Simulation summary

Crystal; Case; Theory; Remark; Result
Si(100)-(2×1):H with one H per dimer atom; "etch step (*Si)2SiBr2 → the surface without it + SiBr2(g) (SiBr2 leaving; once the site has reacted with 1 HBr), 1.18 nm² surface cell"; HSE06-D3(BJ)//r²SCAN+rVV10; "r2SCAN+rVV10 missed its lab check on barriers; a lower path may exist; the products lie above the transition state; the saddle covers only part of the step"; "activation barrier 2.44 eV; overall barrier (largest rise from any state to a later one, desorption included) 3.76 eV"
β-Si3N4(0001) with 6.0 NH2 and 6.0 NH per nm²; "etch step (*N)2Si(OH)2 + HF(g) → (*N)SiF(OH)2 + *NH (HF breaking the Si-N back bond; once the site has reacted with 1 H2O; the site also has a dative bond to *NH2), 1.50 nm² cell"; r²SCAN+rVV10; "this method missed its lab check on barriers; a higher saddle may lie on the way; a lower path may exist; includes the relief of any strain from the step before"; "activation barrier (from the adsorbed state) 1.23 eV; transition-state energy (relative to the separated reactants) 0.38 eV"
H-covered Ge(110) surface, apart from the reacting sites; "reaction SiH2CH3* + H* → SiH2* + CH4(g) (elimination from an adsorbed fragment; the group's CH3 leaves with the other site's H) at two bonded surface atoms (Ge-SiH2CH3 and Ge-H), 1.36 nm² surface cell"; r²SCAN+rVV10; not checked against measurements; activation barrier (from the start of the path) 2.55 eV
a-SiO2 with 4.1 surface OH sites per nm²; "etch step (*O)Si(OH)3 + H2O(g) + NH3(g) → *OH + NH3(g) + Si(OH)4(g) (H2O breaking the last Si-O back bond, with NH3 as the proton's relay; once the site has reacted with 2 H2O), at the Si atom initially coordinated to four O atoms at 1.60, 1.61, 1.63 and 1.64 Å, breaking the 1.63 Å bond, 1.45 nm² supercell"; rev-vdW-DF2//r²SCAN+rVV10; "r2SCAN+rVV10 missed its lab check on barriers; a higher saddle may lie on the way; one patch of a glass that a learned potential made; one site of one small amorphous model; the reference surface relaxed to a lower form; the surface is metastable, as it has a lower form"; "activation barrier (from the adsorbed state) 1.14 eV; transition-state energy (relative to the separated reactants) -0.34 eV; reverse barrier (from an intermediate) 1.01 eV; overall barrier (largest rise from any state to a later one, desorption included) 2.27 eV"